Simulation summary

α-gallium(III) nitride, Mn_Ga–In_Ga center, charge -1, spin 5/2, about Cs symmetry, nucleus: Ga with 4 N at 1.90 to 1.97 Å, 3.17 Å from the atom with the most spin | DD-PBE0 on HSE06 geometries | CQ(⁶⁹Ga) -13.2 MHz | net unpaired spin inside the atomic Voronoi polyhedron 0.007 electrons